- Rb2VSe3 (space group C2/m): r2SCAN+rVV10 energy of formation -1.2 eV/atom